First-principles data

monoclinic cesium barium neptunium selenide Cs$_{2}$BaNpSe$_{4}$ (P2/m, #10) / r²SCAN+rVV10 / abs(m$_{spin}$) on Np (SOC) 2.92 μ_B / total spin mag. moment incl. SO coupling 2.88 μB per formula unit
triclinic thallium vanadium iodide TlVI$_{4}$ (P$\bar{1}$, #2) / r²SCAN+U+rVV10 / abs(m$_{spin}$) on V (SOC) 2.15 μ_B / total spin mag. moment incl. SO coupling 2.03 μB per formula unit
RaU(PO4)2 (C2/c) / r²SCAN+U / abs(m$_{spin}$) on U (SOC) 1.63 μ_B / total spin mag. moment incl. SO coupling 1.90 μB per formula unit
orthorhombic rubidium uranium rhenium oxide RbUReO$_{6}$ (Imm2, #44) / r²SCAN+U / abs(m$_{spin}$) on U (SOC) 0.87 μ_B / abs(m$_{spin}$) on Re (SOC) 0.24 μ_B
orthorhombic cesium manganese hafnium selenide Cs$_{2}$MnHfSe$_{4}$ (Fddd, #70) / r²SCAN+rVV10 / abs(m$_{spin}$) on Mn (SOC) 4.22 μ_B
Cs2TlCrBr6 (Fm-3m) / r²SCAN+U+rVV10 / abs(m$_{spin}$) on Cr (SOC) 2.96 μ_B
monoclinic strontium cobalt neptunium oxide Sr$_{2}$CoNpO$_{6}$ (P2$_{1}$/c, #14) / r²SCAN+U / abs(m$_{spin}$) on Co (SOC) 2.57 μ_B / abs(m$_{spin}$) on Np (SOC) 1.06 μ_B / total spin mag. moment incl. SO coupling 3.95 μB per formula unit
triclinic strontium titanium tungsten oxide Sr$_{2}$TiWO$_{6}$ (P$\bar{1}$, #2) / r²SCAN+U / abs(m$_{spin}$) on W (SOC) 0.79 μ_B
orthorhombic VFeRhPt intermetallic (Pmmm, #47) / r²SCAN / abs(m$_{spin}$) on V (SOC) 1.65 μ_B / abs(m$_{spin}$) on Fe (SOC) 3.13 μ_B / abs(m$_{spin}$) on Rh (SOC) 0.41 μ_B / abs(m$_{spin}$) on Pt (SOC) 0.17 μ_B / total spin mag. moment incl. SO coupling 1.71 μB per formula unit
monoclinic Sr$_{6}$IrIn$_{2}$ intermetallic (P2$_{1}$/c, #14) / r²SCAN / abs(m$_{spin}$) on In (SOC) 0.28 μ_B / total spin mag. moment incl. SO coupling 0.97 μB per formula unit
K2Pu3O8(TeO3)2 (P-1) / r²SCAN / abs(m$_{spin}$) on Pu (SOC) 1.54 μ_B / total spin mag. moment incl. SO coupling 5.59 μB per formula unit
Co3Pt5 (P4/mmm) / r²SCAN / abs(m$_{spin}$) on Co (SOC) 2.22 μ_B / abs(m$_{spin}$) on Pt (SOC) 0.33 μ_B / total spin mag. moment incl. SO coupling 7.93 μB per formula unit
trigonal cesium gadolinium yttrium telluride Cs$_{2}$GdYTe$_{4}$ (P$\bar{3}$m1, #164) / r²SCAN+rVV10 / abs(m$_{spin}$) on Gd (SOC) 7.01 μ_B
tetragonal bismuth manganese osmium oxide BiMnOsO$_{6}$ (P4$_{2}$nm, #102) / r²SCAN+U / abs(m$_{spin}$) on Mn (SOC) 4.06 μ_B / abs(m$_{spin}$) on Os (SOC) 0.43 μ_B / total spin mag. moment incl. SO coupling 0.86 μB per formula unit
Ag2MnAuCl8 (P-1) / r²SCAN+U / abs(m$_{spin}$) on Mn (SOC) 3.85 μ_B / total spin mag. moment incl. SO coupling 4.00 μB per formula unit
triclinic potassium thallium manganese iodide K$_{2}$TlMnI$_{6}$ (P1, #1) / r²SCAN+U+rVV10 / abs(m$_{spin}$) on Mn (SOC) 4.50 μ_B / total spin mag. moment incl. SO coupling 4.16 μB per formula unit
monoclinic nickel chromium telluride NiCrTe$_{4}$ (P2/m, #10) / r²SCAN+rVV10 / abs(m$_{spin}$) on Cr (SOC) 2.99 μ_B
cubic strontium iron tantalum oxide Sr$_{2}$FeTaO$_{6}$ (Fm$\bar{3}$m, #225) / r²SCAN+U / abs(m$_{spin}$) on Fe (SOC) 4.02 μ_B
trigonal calcium lanthanum osmium oxide CaLaOsO$_{6}$ (P312, #149) / r²SCAN / abs(m$_{spin}$) on Os (SOC) 0.42 μ_B / total spin mag. moment incl. SO coupling 0.93 μB per formula unit
monoclinic sodium silver iridium fluoride Na$_{2}$AgIrF$_{8}$ (P2/m, #10) / r²SCAN / abs(m$_{spin}$) on Ag (SOC) 0.44 μ_B
rhombohedral cesium copper iridium oxide Cs$_{2}$Cu$_{2}$IrO$_{6}$ (R$\bar{3}$m, #166) / r²SCAN / abs(m$_{spin}$) on Cu (SOC) 0.28 μ_B
monoclinic cesium protactinium plutonium telluride Cs$_{2}$Pa$_{2}$PuTe$_{6}$ (C2/m, #12) / r²SCAN+rVV10 / abs(m$_{spin}$) on Pa (SOC) 1.11 μ_B / abs(m$_{spin}$) on Pu (SOC) 5.04 μ_B / total spin mag. moment incl. SO coupling 7.69 μB per formula unit
MnICl (P21/c) / r²SCAN+U+rVV10 / abs(m$_{spin}$) on Mn (SOC) 4.49 μ_B
tetragonal Rb$_{4}$FeTeCl$_{12}$ (P4/mmm, #123) / r²SCAN+U+rVV10 / abs(m$_{spin}$) on Fe (SOC) 4.00 μ_B / total spin mag. moment incl. SO coupling 4.03 μB per formula unit
orthorhombic thallium plutonium chloride Tl$_{2}$Pu$_{2}$Cl$_{7}$ (Cmmm, #65) / r²SCAN+rVV10 / abs(m$_{spin}$) on Pu (SOC) 4.96 μ_B / total spin mag. moment incl. SO coupling 10.72 μB per formula unit
trigonal potassium neptunium tin bromide KNpSnBr$_{6}$ (P$\bar{3}$1c, #163) / r²SCAN+U / abs(m$_{spin}$) on Np (SOC) 3.65 μ_B / total spin mag. moment incl. SO coupling 3.88 μB per formula unit
tetragonal Rb$_{2}$WI$_{2}$Br$_{4}$ (I4/mmm, #139) / r²SCAN+U+rVV10 / abs(m$_{spin}$) on W (SOC) 1.36 μ_B
MgHf2Co2Ir2Al (P-4m2) / r²SCAN / abs(m$_{spin}$) on Co (SOC) 1.29 μ_B
Bi2NpO6 (Pnnm) / r²SCAN+U / abs(m$_{spin}$) on Np (SOC) 0.81 μ_B / total spin mag. moment incl. SO coupling 0.93 μB per formula unit
trigonal potassium lithium mercury fluoride K$_{3}$Li$_{2}$HgF$_{8}$ (P$\bar{3}$m1, #164) / r²SCAN / abs(m$_{spin}$) on Hg (SOC) 0.24 μ_B / total spin mag. moment incl. SO coupling 0.97 μB per formula unit
rhombohedral bismuth cobalt titanium oxide Bi$_{2}$CoTiO$_{6}$ (R3, #146) / r²SCAN+U / abs(m$_{spin}$) on Co (SOC) 2.58 μ_B
NaAc2US6 (R3) / r²SCAN+rVV10 / abs(m$_{spin}$) on U (SOC) 1.06 μ_B